First-principles data

low-density non-crystalline InGaZnO<sub>4</sub> (mass density 4.75 g/cm³), O atom (bonded to 2 Ga and 1 Zn; 3.53 Å from the defect) at an O vacancy (charge +2; the missing O was bonded to 1 In and 2 Ga; nearest metals In at 2.0 Å, Ga at 2.7 Å, Ga at 3.0 Å, Ga at 3.2 Å and Ga at 3.7 Å) by r2SCAN (remark: such values missed their lab check; a learned potential made the glass; includes a lasting rearrangement of the glass) → ¹⁷O quadrupolar coupling constant C_Q 4.16 MHz, asymmetry parameter of the nuclear quadrupole interaction 0.70